Simulation summary

RPBE//r2SCAN+rVV10 gives the etch step (*O)3Si(OH) + H2O(g) + H2O(g) → (*O)2Si(OH)2 + *OH + H2O(g) (H2O breaking the Si-O back bond, with a second H2O as the proton's relay) on low quartz SiO2(10-10) with 7.6 vicinal silanols per square nanometre (simulation box with 1.31 nm² in-plane area) (remark: not checked against measurements; a better way to the gas may need less) a desorption energy of the gas-phase product of 0.39 eV.